DFT results

Ag3InAl2Se6 (I-4), Zn substituting for Al (site 3 of 3), 1 in 4
functional: DFT-HSE06
remark: doubtful: it includes the strain energy of another functional's geometry
substitution energy E$_{sub}$: 1.9 eV

Au$_{4}$Ba$_{2}$Ga$_{3}$Sb (P$\bar{4}$m2), As on the Sb site, sublattice concentration 1/4
functional: N12
remark: doubtful: it includes the strain energy of another functional's geometry
substitution energy E$_{sub}$: 0.2 eV

Cd$_{5}$HgMgTe$_{7}$ (P1), As on the Te site (site 5 of 7), sublattice concentration 1/14
functional: MS-PBEl
remark: doubtful: it includes the strain energy of another functional's geometry
substitution energy E$_{sub}$: 1.6 eV

ordered V$_{3}$W$_{0.5}$Mo$_{0.5}$ (Amm2), Ta on the Mo site, sublattice concentration 1/4
functional: DFT-HSE06
substitution energy E$_{sub}$: 0.5 eV

InPd (Pm$\bar{3}$m), Mo on the In site, sublattice concentration 1/16
functional: MACE-MPA-0 (machine-learned potential)
substitution energy E$_{sub}$: 2.4 eV

Co$_{2}$Si$_{4}$Zr$_{3}$ (C2/m), Sc on the Zr site (13-fold site), sublattice concentration 1/9
functional: PET-OMAD-S (machine-learned potential)
substitution energy E$_{sub}$: 0.0 eV

Hf3CrAl2C2 (P3m1), B substituting for C (next to 3 Cr and 3 Hf), 1 in 8
functional: DFT-r2SCAN
substitution energy E$_{sub}$: 0.8 eV

MgTe$_{6}$Zn$_{5}$ (P3m1), Al on the Zn site (site 2 of 5), sublattice concentration 1/15
functional: MACE-MPA-0 (machine-learned potential)
substitution energy E$_{sub}$: 0.4 eV

Nb$_{3}$Ru (Pm$\bar{3}$n), Ta on the Nb site, sublattice concentration 1/24
functional: TM
remark: doubtful: it includes the strain energy of another functional's geometry
substitution energy E$_{sub}$: -0.1 eV

pyrochlore Ge$_{2}$In$_{2}$O$_{7}$, Pt on the In site, sublattice concentration 1/8
functional: r²SCAN+rVV10
substitution energy E$_{sub}$: 4.6 eV

A15 PdV$_{3}$, In on the vanadium site, sublattice concentration 1/24
functional: DFT-HSE06
substitution energy E$_{sub}$: 0.2 eV

Al$_{9}$CoMoRu (R3), Ni on the Co site, sublattice concentration 1/4
functional: SevenNet-0 (machine-learned potential)
substitution energy E$_{sub}$: -0.1 eV

6R-S$_{2}$Ta, Pt on the Ta site (site 1 of 2), sublattice concentration 1/8
functional: DFT (LDA)
remark: doubtful: it includes the strain energy of another functional's geometry
substitution energy E$_{sub}$: 3.0 eV

Se$_{4}$Ti$_{3}$ (P6$_{3}$/m), Zr on the Ti site, sublattice concentration 1/12
functional: DFT-HSE06
remark: doubtful: it includes the strain energy of another functional's geometry
substitution energy E$_{sub}$: -0.3 eV

LaMg$_{4}$Y (F$\bar{4}$3m), Hf on the Y site, sublattice concentration 1/8
functional: r²SCAN+SOC
substitution energy E$_{sub}$: 1.6 eV

AuC$_{2}$Nb$_{4}$Si (P$\bar{6}$m2), P on the C site, sublattice concentration 1/8
functional: AM05
remark: doubtful: it includes the strain energy of another functional's geometry
substitution energy E$_{sub}$: 1.0 eV

OZn, Te on the O site, sublattice concentration 1/24
functional: DFT-r2SCAN
substitution energy E$_{sub}$: 4.5 eV

CoNi$_{7}$ (P$\bar{6}$m2), Cu on the Ni site (site 1 of 3), sublattice concentration 1/21
functional: PET-OMat-S (machine-learned potential)
substitution energy E$_{sub}$: 0.1 eV

fluorite-type PtAl2 (Fm-3m), Cu substituting for Al, 1 in 16
functional: r²SCAN+SOC
remark: doubtful
substitution energy E$_{sub}$: 1.5 eV

W2N3 (Cm), Mn substituting for W (site 1 of 3), 1 in 12
functional: r²SCAN+rVV10
substitution energy E$_{sub}$: 1.9 eV

Ag, substitutional Zr dopant, sublattice concentration 1/27
functional: r²SCAN+rVV10
remark: doubtful
substitution energy E$_{sub}$: 0.6 eV

wurtzite AsIn (P6$_{3}$mc), Bi on the In site, sublattice concentration 1/18
functional: DFT-PBEsol
remark: doubtful
substitution energy E$_{sub}$: 1.3 eV

La$_{2}$MgO$_{6}$Pt (P2$_{1}$/c), Cu on the Mg site, sublattice concentration 1/4
functional: DFT-PBEsol
substitution energy E$_{sub}$: 5.0 eV

As$_{2}$HfMg (R3m), Bi on the As site (site 1 of 2), sublattice concentration 1/32
functional: DFT-PBEsol
substitution energy E$_{sub}$: 1.6 eV

BFS (P2$_{1}$/m), Br on the S site, sublattice concentration 1/16
functional: optB88-vdW
remark: doubtful: this method may have relaxed the cell to another structure than the given one
substitution energy E$_{sub}$: 2.2 eV

Au$_{3}$CuSn$_{4}$ (P$\bar{3}$m1), In on the Sn site (site 1 of 4), sublattice concentration 1/24
functional: SevenNet-l3i5 (machine-learned potential)
substitution energy E$_{sub}$: -0.1 eV

B$_{4}$Cr (Immm), N on the B site, sublattice concentration 1/24
functional: DFT-HSE06
remark: doubtful: it includes the strain energy of another functional's geometry
substitution energy E$_{sub}$: 2.7 eV

corundum-type In$_{2}$O$_{3}$, Pd on the In site, sublattice concentration 1/12
functional: SevenNet-0 (machine-learned potential)
substitution energy E$_{sub}$: 3.7 eV

InSiTe3 (P-31m), B substituting for Si, 1 in 6
functional: HSE06+D3(BJ)
remark: doubtful: it includes the strain energy of another functional's geometry
substitution energy E$_{sub}$: 1.2 eV

stannite Cu$_{2}$Se$_{4}$SnZn, Te on the Cu site, sublattice concentration 1/8
functional: vdW-DF
remark: doubtful: it includes the strain energy of another functional's geometry
substitution energy E$_{sub}$: 1.8 eV

CMo$_{3}$N$_{5}$Nb$_{3}$ (P3m1), P on the C site, sublattice concentration 1/4
functional: rMS-RPBEl
remark: doubtful: it includes the strain energy of another functional's geometry
substitution energy E$_{sub}$: 2.3 eV

PbSi5Ge6 (P3m1), Bi substituting for Ge (site 2 of 6), 1 in 18
functional: DFT-r2SCAN
substitution energy E$_{sub}$: 1.2 eV